At the r2SCAN+rVV10 level, In2Se (Cmcm) shows a C_abs/V of a small sphere in water (400–700 nm) of 12 μm²/μm³ and a C_abs/V of a small sphere in water (700–1350 nm) of 4.6 μm²/μm³.

At the r²SCAN level, SrPdAl (Pbcm, orthorhombic) shows a C_abs/V of a small sphere in water (400–700 nm) of 26 μm²/μm³ and a C_abs/V of a small sphere in water (700–1350 nm) of 5.4 μm²/μm³.

According to r²SCAN, Y3IrAg2In3 (P-62m, hexagonal) has a C_abs/V of a small sphere in water (400–700 nm) of 19 μm²/μm³ and a C_abs/V of a small sphere in water (700–1350 nm) of 7.5 μm²/μm³.

At the r²SCAN level, LaNiSi (P213, cubic) shows a C_abs/V of a small sphere in water (400–700 nm) of 18 μm²/μm³ and a C_abs/V of a small sphere in water (700–1350 nm) of 3.9 μm²/μm³.

According to r²SCAN, Y2Zn15Ga2 (R-3m, rhombohedral) has a C_abs/V of a small sphere in water (400–700 nm) of 7.7 μm²/μm³ and a C_abs/V of a small sphere in water (700–1350 nm) of 3.6 μm²/μm³.

According to r²SCAN, Fe4CoRh3 (P4/mmm, tetragonal) has a C_abs/V of a small sphere in water (400–700 nm) of 9.7 μm²/μm³ and a C_abs/V of a small sphere in water (700–1350 nm) of 5.4 μm²/μm³.

At the r²SCAN level, Y5AlSe4 (I4/m, tetragonal) shows a C_abs/V of a small sphere in water (400–700 nm) of 24 μm²/μm³ and a C_abs/V of a small sphere in water (700–1350 nm) of 12 μm²/μm³.

At the r²SCAN level, Sr2Rh4InGa3 (P-4m2, tetragonal) shows a C_abs/V of a small sphere in water (400–700 nm) of 23 μm²/μm³ and a C_abs/V of a small sphere in water (700–1350 nm) of 5.1 μm²/μm³.